DFT results

With r2SCAN, we obtain for the 121Sb Mössbauer spectrum of Zr3NiSb7 (space group Pnma) an average isomer shift relative to InSb of -0.14 mm/s.
With r2SCAN+rVV10, we obtain for the 121Sb Mössbauer spectrum of MnSrSb₂ (space group P4/nmm) an average isomer shift relative to InSb of 0.05 mm/s.
With r2SCAN, we obtain for the 121Sb Mössbauer spectrum of Sb₃O₁₃P₃ (space group P2₁/m) an average isomer shift relative to InSb of -3.27 mm/s.
With r2SCAN, we obtain for the 121Sb Mössbauer spectrum of CaSb₃O₁₃P₃ (space group P2₁/m) an average isomer shift relative to InSb of -8.81 mm/s.
With r2SCAN, we obtain for the 121Sb Mössbauer spectrum of PtRh₃Ba₂Sb₄ (space group P4̄m2) an average isomer shift relative to InSb of 1.07 mm/s.
Calculations on the 121Sb Mössbauer spectrum of RuCoFe₂Sb₈ (space group P2/m) with r2SCAN yield an average isomer shift relative to InSb of -0.30 mm/s.
With r2SCAN+rVV10, we obtain for the 121Sb Mössbauer spectrum of AlNa₃K₆Sb₄ (space group P6₃/mmc) an average isomer shift relative to InSb of 1.07 mm/s.
With r2SCAN, we obtain for the 121Sb Mössbauer spectrum of V₃Sb₂ (space group C2/m) an average isomer shift relative to InSb of 1.44 mm/s.
With r2SCAN+rVV10, we obtain for the 121Sb Mössbauer spectrum of AgSb2TeSe3 (space group R-3m) an average isomer shift relative to InSb of -6.19 mm/s.
Calculations on the 121Sb Mössbauer spectrum of InPd₃Sb₂ (space group P2₁/m) with r2SCAN yield an average isomer shift relative to InSb of -0.59 mm/s.
With r2SCAN+rVV10, we obtain for the 121Sb Mössbauer spectrum of CdBaRb₂Sb₂ (space group Pmc2₁) an average isomer shift relative to InSb of 0.75 mm/s.
Calculations on the 121Sb Mössbauer spectrum of In₂Cs₃Sb₃ (space group Cmcm) with r2SCAN+rVV10 yield an average isomer shift relative to InSb of -0.11 mm/s.
Calculations on the 121Sb Mössbauer spectrum of MgSb₃ (space group Cmcm) with r2SCAN+rVV10 yield an average isomer shift relative to InSb of -1.81 mm/s.
Calculations on the 121Sb Mössbauer spectrum of Sn₂Cd₂Sb₃P (space group C2) with r2SCAN+rVV10 yield an average isomer shift relative to InSb of -0.13 mm/s.
Calculations on the 121Sb Mössbauer spectrum of ZnCu₃Sr₂Sb₄ (space group P4̄m2) with r2SCAN yield an average isomer shift relative to InSb of 0.31 mm/s.
With r2SCAN, we obtain for the 121Sb Mössbauer spectrum of Rh₄MgCa₂Sb₃ (space group P4̄m2) an average isomer shift relative to InSb of 2.12 mm/s.
Calculations on the 121Sb Mössbauer spectrum of AuSb3Se3 (space group P21/m) with r2SCAN+rVV10 yield an average isomer shift relative to InSb of -3.84 mm/s.
With r2SCAN+rVV10, we obtain for the 121Sb Mössbauer spectrum of Sb₂SeBr (space group R3̄m) an average isomer shift relative to InSb of -5.45 mm/s.
Calculations on the 121Sb Mössbauer spectrum of Ni₃VMg₂Sb₃ (space group Cc) with r2SCAN yield an average isomer shift relative to InSb of 2.38 mm/s.
Calculations on the 121Sb Mössbauer spectrum of Pd₂Ni₂Zr₃Sb₄ (space group Pm) with r2SCAN yield an average isomer shift relative to InSb of 1.86 mm/s.
Calculations on the 121Sb Mössbauer spectrum of Sc6Ni2Sb (space group Immm) with r2SCAN yield an average isomer shift relative to InSb of 1.60 mm/s.
Calculations on the 121Sb Mössbauer spectrum of KSb (space group P2₁2₁2₁) with r2SCAN+rVV10 yield an average isomer shift relative to InSb of -0.45 mm/s.
With r2SCAN, we obtain for the 121Sb Mössbauer spectrum of Mn₃Li₂SbO₈ (space group P1̄) an average isomer shift relative to InSb of 7.48 mm/s.
Calculations on the 121Sb Mössbauer spectrum of BiCu₄Sr₂Sb₃ (space group P4̄m2) with r2SCAN yield an average isomer shift relative to InSb of 0.82 mm/s.
With r2SCAN+rVV10, we obtain for the 121Sb Mössbauer spectrum of Sn₂CaBa₂Sb₄ (space group C2/m) an average isomer shift relative to InSb of -0.58 mm/s.
With r2SCAN, we obtain for the 121Sb Mössbauer spectrum of Ca2Ni4RhSb3 (space group P-4m2) an average isomer shift relative to InSb of 2.01 mm/s.
With r2SCAN, we obtain for the 121Sb Mössbauer spectrum of ZnPd₄Ca₂Sb₃ (space group P4̄m2) an average isomer shift relative to InSb of 1.56 mm/s.
With r2SCAN+rVV10, we obtain for the 121Sb Mössbauer spectrum of Ba4Sb2O (space group I4mm) an average isomer shift relative to InSb of 1.28 mm/s.
Calculations on the 121Sb Mössbauer spectrum of HfZr3Sb4 (space group P3m1) with r2SCAN yield an average isomer shift relative to InSb of 1.70 mm/s.
With r2SCAN+rVV10, we obtain for the 121Sb Mössbauer spectrum of InSb₃ (space group P4/nmm) an average isomer shift relative to InSb of -1.80 mm/s.
Calculations on the 121Sb Mössbauer spectrum of Ni₂SrSb₂ (space group P4/nmm) with r2SCAN yield an average isomer shift relative to InSb of 0.97 mm/s.
With r2SCAN+rVV10, we obtain for the 121Sb Mössbauer spectrum of AgPtBaSb₂ (space group P4/nmm) an average isomer shift relative to InSb of 0.26 mm/s.